Ga2AuLa in Cmcm; DFT-r2SCAN; DOS at the Fermi level (SOC included): 0.46 per eV per atom